Computed values

monoclinic HfO2 in P21/c, interstitial H, net spin 0 μB at charge +1 and 1 μB at charge 0, in a metastable form at charge 0; HSE06 (remark: one charge is never the lowest (negative U); from an extrapolated curve; such values missed their lab check); relaxation energy in charge state 0, from the equilibrium geometry of charge state +1 0.75 eV; Huang–Rhys factor for lattice relaxation after the charge-state change +1 → 0, evaluated in charge state 0 19
β-gallium sesquioxide, N_{i}, net spin 0 μB at charge +3 and 1 μB at charge +2, in a metastable form at charge +3; r2SCAN (remark: the same atoms are lower as another defect; such values missed their lab check); relaxation energy in charge state +3, from the equilibrium geometry of charge state +2 1.21 eV; Huang–Rhys factor for lattice relaxation after the charge-state change +2 → +3, evaluated in charge state +3 34; effective phonon energy at charge +3, +3/+2 configuration coordinate 30 meV; relaxation energy in charge state +2, from the equilibrium geometry of charge state +3 1.52 eV; Huang–Rhys factor for lattice relaxation after the charge-state change +3 → +2, evaluated in charge state +2 37; effective phonon energy at charge +2, +3/+2 configuration coordinate 36 meV
wurtzite gallium mononitride in P6_3mc, V_{N}–In_{Ga} center, net spin 0 μB at charge +1 and 1 μB at charge 0; HSE06 (remark: such values missed their lab check); relaxation energy in charge state +1, from the equilibrium geometry of charge state 0 0.69 eV; Huang–Rhys factor for lattice relaxation after the charge-state change 0 → +1, evaluated in charge state +1 23; effective phonon energy at charge +1, +1/0 configuration coordinate 26 meV; effective phonon energy at charge 0, +1/0 configuration coordinate 26 meV; emission linewidth at 0 K for hole capture by the 0 charge state 0.39 eV
beta-trisilicon tetranitride, V_{N}–Ge_{Si} center, on the N site with 3 Si neighbours at a mean 1.74 Å, net spin 1 μB at charge -2 and 0 μB at charge -3, in a metastable form at charge -3; HSE06 (remark: such values missed their lab check); relaxation energy in charge state -2, from the equilibrium geometry of charge state -3 1.06 eV; Huang–Rhys factor for lattice relaxation after the charge-state change -3 → -2, evaluated in charge state -2 24; effective phonon energy at charge -2, -2/-3 configuration coordinate 38 meV; relaxation energy in charge state -3, from the equilibrium geometry of charge state -2 0.97 eV; Huang–Rhys factor for lattice relaxation after the charge-state change -2 → -3, evaluated in charge state -3 24; effective phonon energy at charge -3, -2/-3 configuration coordinate 34 meV
w-aluminium nitride, Ni_{Al}, net spin 2 μB at charge +1 and 3 μB at charge 0; DD-r2SCAN (remark: such values missed their lab check); relaxation energy in charge state +1, from the equilibrium geometry of charge state 0 0.53 eV; Huang–Rhys factor for lattice relaxation after the charge-state change 0 → +1, evaluated in charge state +1 8.1; effective phonon energy at charge +1, +1/0 configuration coordinate 52 meV; relaxation energy in charge state 0, from the equilibrium geometry of charge state +1 0.60 eV; Huang–Rhys factor for lattice relaxation after the charge-state change +1 → 0, evaluated in charge state 0 8.7; effective phonon energy at charge 0, +1/0 configuration coordinate 58 meV
germanium-I, Ta_{Ge}, net spin 1 μB at charge 0 and 2 μB at charge -1; DD-r2SCAN (remark: such values missed their lab check); relaxation energy in charge state 0, from the equilibrium geometry of charge state -1 0.03 eV; Huang–Rhys factor for lattice relaxation after the charge-state change -1 → 0, evaluated in charge state 0 1.9; effective phonon energy at charge 0, 0/-1 configuration coordinate 16 meV; relaxation energy in charge state -1, from the equilibrium geometry of charge state 0 0.03 eV; Huang–Rhys factor for lattice relaxation after the charge-state change 0 → -1, evaluated in charge state -1 1.9; effective phonon energy at charge -1, 0/-1 configuration coordinate 16 meV
elemental silicon-I, C_{Si}–Au_{Si} center, net spin 0 μB at charge +1 and 1 μB at charge 0; HISS (remark: such values missed their lab check); relaxation energy in charge state +1, from the equilibrium geometry of charge state 0 0.12 eV; Huang–Rhys factor for lattice relaxation after the charge-state change 0 → +1, evaluated in charge state +1 5.8; effective phonon energy at charge +1, +1/0 configuration coordinate 21 meV; relaxation energy in charge state 0, from the equilibrium geometry of charge state +1 0.13 eV; Huang–Rhys factor for lattice relaxation after the charge-state change +1 → 0, evaluated in charge state 0 6.0; effective phonon energy at charge 0, +1/0 configuration coordinate 21 meV
zinc-blende Si0.5Ge0.5, Y_{Si}, an ordered alloy, net spin 1 μB at charge 0 and 0 μB at charge -1; r2SCAN (remark: such values missed their lab check); relaxation energy in charge state 0, from the equilibrium geometry of charge state -1 0.16 eV; Huang–Rhys factor for lattice relaxation after the charge-state change -1 → 0, evaluated in charge state 0 27; effective phonon energy at charge 0, 0/-1 configuration coordinate 6 meV; relaxation energy in charge state -1, from the equilibrium geometry of charge state 0 0.17 eV; Huang–Rhys factor for lattice relaxation after the charge-state change 0 → -1, evaluated in charge state -1 18; effective phonon energy at charge -1, 0/-1 configuration coordinate 9 meV